With DFT (r2SCAN), we obtain for a cadmium-for-thallium substitution (8-fold site) in shandite-type Pd3Tl2S2 (1 in 8) a density of states within about 0.4 eV of the Fermi energy of 0.473 states/eV per atom.
With r2SCAN+SOC, we obtain for MgPtAgGa(110) surface [F-43m] (11.1 Å film) a work function of 4.45 eV.
With DFT (r2SCAN), we obtain for a gold-for-calcium substitution in davemaoite (monocalcium silicate) [Pm-3m] (1 in 8) a total spin magnetic moment of the cell of 1 μB and a largest local spin magnetic moment μ_spin of 0.360 μB.
With PBE0-1/3, we obtain for neutral selenium on the niobium site in Na3NbS2Se2 [Fmm2] (32-atom cell) a calculated energy separation between the highest filled and lowest empty states of 2.283 eV, a total spin magnetic moment of the cell of 1 μB and a largest local spin magnetic moment μ_spin of 0.307 μB.
With DFT (r2SCAN), we obtain for an indium-for-germanium substitution (9-fold site) in ScNi6Ge4 [P-6m2] (1 in 12) (remark: doubtful: the average over energy may be far from the value at the Fermi level itself, and can even change the other way) a density of states within about 0.4 eV of the Fermi energy of 0.488 states/eV per atom.
With MACE-MPA-0 (machine-learned potential), we obtain for an iron-for-cobalt substitution in Hf3Co2Zn3 [P31m] (1 in 6) a substitution energy of 0.48 eV.
Calculations on ZnGaAlS4 [I-4] with HSE06@PBE yield a calculated widest gap in the density of states around EF of 4.010 eV and a calculated energy separation between the highest filled and lowest empty states of 4.010 eV.
With DFT (r2SCAN), we obtain for cobalt monosilicide (CoSi) [Pnma] a magnetic moment per atom of 0.23 μ_B/atom.
With DFT-PBEsol, we obtain for a cobalt-for-copper substitution in Nb2Ni9Cu [P4/mmm] (1 in 4) a substitution energy of 0.49 eV.
Calculations on a neutral Ga-on-Pt antisite (next to 2 Ga) in Sr4Pt3Ga [Pmm2] (32-atom cell, from the pure elements) with BLYP (remark: doubtful: it includes the strain energy of another functional's geometry) yield a ΔEf of 1.58 eV.
Calculations on a neutral zirconium vacancy defect (next to 6 Te) in Zr3Se2Te4 [P-3m1] (36-atom cell) with rVV10 yield a density of states within about 0.4 eV of the Fermi energy of 0.442 states/eV per atom.
With DFT (r2SCAN), we obtain for alpha-quartz germanium oxide(10-11) surface (13.8 Å film) a valence band maximum below the vacuum level of 7.88 eV.
Calculations on a sheet of GeRhTe3 with DFT (r2SCAN) yield a cell length a of 6.817 Å and a thickness between the outermost atoms of 3.251 Å.
With M06, we obtain for Ge3N4 [I-43d] a calculated energy band gap of 4.22 eV.
With HSE12s, we obtain for Ca2YGa6(10-10) surface [P6/mmm] (6.3 Å film) (remark: doubtful: it includes the strain energy of another functional's geometry) a surface energy of 0.98 J/m².
With DFT (r2SCAN), we obtain for In substituting for Ge in LuCo2Ge2 [I4/mmm] (1 in 10) a density of states within about 0.4 eV of the Fermi energy of 0.540 states/eV per atom.